r2SCAN+rVV10 gives tetragonal LaRuGe (P4/nmm, #129) a net spin moment of 0.00 μB/atom. r2SCAN predicts that rock salt cadmium oxide has a mass density of 8.18 g/cm^3, a decomposition energy (negative if stable) of -339 meV per atom and an E_coh per atom of 3.21 eV/atom. When CdO (Fm-3m) is measured, the density is 8.2 g/cm³ (rock-salt) and the cohesive energy is 3.2 eV per atom (rocksalt). RPBE predicts that the (111) surface of Mg4Rh4Pd3P6 (Pm-3n) has an adsorption energy of atomic carbon at the GGA-RPBE level of 3.13 eV, a CH₃ adsorption energy (RPBE) of 0.61 eV and an E_ads(C) − E_ads(CH₃) (RPBE) of 2.52 eV. r2SCAN gives orthorhombic Li₃MgAlTe₂S₂ (Pnma, #62) an average volume per atom of 22.8 Å^3/atom. LDA gives H in vacancy-containing W (c_vac = 8 ppm, T = 475 °C) a migration energy of 0.152 eV, a binding energy of the trapping center of 1.24 eV, a log₁₀[D_app/(m² s⁻¹)] of -11.81 and a log10 of the effective Sieverts' constant in mol m⁻³ Pa^−0.5 of -1.22. r2SCAN gives Mg2NiBeSi2 (Pmn21) a net spin moment of 0.00 μB/atom. r2SCAN gives SrAl2S4 (I4/m) an average volume per atom of 24.7 Å^3/atom. band-to-band tunnelling in the simulated diode, from HSE06-matched PBE bands predicts that a 0.95-µm-thick GaAs layer doped at 1 × 10¹⁵ cm⁻³ has a log10 of the tunneling current at the breakdown voltage of -13.2 A/cm².